C8H3Cl3N2O2 (P-1)
functional: r²SCAN+rVV10
mean Bader charge (C): 0.49 e
mean Bader charge (H): 0.55 e
mean Bader charge (O): -1.22 e
mean Bader charge (N): -1.30 e
mean Bader charge (Cl): -0.17 e

LaPt4GaAl2 (No. 166)
functional: DFT (r2SCAN)
mean Bader charge (La): 1.70 e
mean Bader charge (Pt): -1.66 e
mean Bader charge (Ga): 0.90 e
mean Bader charge (Al): 2.02 e

TiNb3In (No. 12)
functional: DFT (r2SCAN)
mean Bader charge (Ti): 0.91 e
mean Bader charge (Nb): -0.10 e
mean Bader charge (In): -0.61 e

BeIBr (No. 46)
functional: r²SCAN+rVV10
mean Bader charge (Be): 1.66 e
mean Bader charge (I): -0.79 e
mean Bader charge (Br): -0.87 e

1T-ZrTe2 (P-3m1)
functional: r²SCAN+rVV10
mean Bader charge (Zr): 1.76 e
mean Bader charge (Te): -0.88 e

CuScS2 (No. 10)
functional: DFT (r2SCAN)
mean Bader charge (Cu): 0.54 e
mean Bader charge (Sc): 1.84 e
mean Bader charge (S): -1.19 e

Sc3CoRu2Ga3 (No. 189)
functional: DFT (r2SCAN)
mean Bader charge (Sc): 1.52 e
mean Bader charge (Co): -0.85 e
mean Bader charge (Ru): -1.55 e
mean Bader charge (Ga): -0.21 e

C6H6N2OS2 (No. 4)
functional: r²SCAN+rVV10
mean Bader charge (C): 0.03 e
mean Bader charge (H): 0.20 e
mean Bader charge (O): -1.28 e
mean Bader charge (N): -1.38 e
mean Bader charge (S): 1.35 e

RbAlMo2O8 (No. 164)
functional: DFT (r2SCAN)
mean Bader charge (Rb): 0.90 e
mean Bader charge (Al): 2.62 e
mean Bader charge (Mo): 2.75 e
mean Bader charge (O): -1.13 e

DyCo3B2 (No. 191)
functional: DFT (r2SCAN)
mean Bader charge (Dy): 1.50 e
mean Bader charge (Co): -0.18 e
mean Bader charge (B): -0.48 e

CsCu3TiS4 (No. 11)
functional: DFT (r2SCAN)
mean Bader charge (Cs): 0.85 e
mean Bader charge (Cu): 0.47 e
mean Bader charge (Ti): 1.70 e
mean Bader charge (S): -0.99 e

MgTiPd6 (No. 123)
functional: DFT (r2SCAN)
mean Bader charge (Mg): 1.61 e
mean Bader charge (Ti): 1.60 e
mean Bader charge (Pd): -0.53 e

Tb11Ni4In9 (No. 65)
functional: DFT (r2SCAN)
mean Bader charge (Tb): 1.32 e
mean Bader charge (Ni): -1.28 e
mean Bader charge (In): -1.05 e

Co2GaAl (No. 123)
functional: DFT (r2SCAN)
mean Bader charge (Co): -1.13 e
mean Bader charge (Ga): 0.25 e
mean Bader charge (Al): 2.02 e

FeCo2Ir (No. 225)
functional: DFT (r2SCAN)
mean Bader charge (Fe): 0.51 e
mean Bader charge (Co): 0.23 e
mean Bader charge (Ir): -0.98 e

LaMgPd4Al2 (No. 166)
functional: DFT (r2SCAN)
mean Bader charge (La): 1.56 e
mean Bader charge (Mg): 1.61 e
mean Bader charge (Pd): -1.56 e
mean Bader charge (Al): 1.54 e

NbPd12Ga3 (No. 123)
functional: DFT (r2SCAN)
mean Bader charge (Nb): 1.56 e
mean Bader charge (Pd): -0.30 e
mean Bader charge (Ga): 0.67 e

CsK3U2Te6 (No. 12)
functional: r²SCAN+rVV10
mean Bader charge (Cs): 0.73 e
mean Bader charge (K): 0.80 e
mean Bader charge (U): 1.79 e
mean Bader charge (Te): -1.12 e

La4CoCu (No. 11)
functional: DFT (r2SCAN)
mean Bader charge (La): 0.77 e
mean Bader charge (Co): -1.66 e
mean Bader charge (Cu): -1.43 e

Rb3ScTa2O8 (P-3m1)
functional: DFT (r2SCAN)
mean Bader charge (Rb): 0.86 e
mean Bader charge (Sc): 2.18 e
mean Bader charge (Ta): 2.75 e
mean Bader charge (O): -1.28 e

PtNb8Se20 (C2/m)
functional: r²SCAN+rVV10
mean Bader charge (Pt): -0.10 e
mean Bader charge (Nb): 1.58 e
mean Bader charge (Se): -0.63 e

Tl4AcNp3O12 (C2/m)
functional: r²SCAN+U
mean Bader charge (Tl): 0.76 e
mean Bader charge (Ac): 2.33 e
mean Bader charge (Np): 2.80 e
mean Bader charge (O): -1.15 e

Li4SrBr6 (No. 63)
functional: DFT (r2SCAN)
mean Bader charge (Li): 0.91 e
mean Bader charge (Sr): 1.59 e
mean Bader charge (Br): -0.88 e

Y3Mg3PdAg2 (No. 189)
functional: DFT (r2SCAN)
mean Bader charge (Y): 1.57 e
mean Bader charge (Mg): 1.28 e
mean Bader charge (Pd): -3.44 e
mean Bader charge (Ag): -2.56 e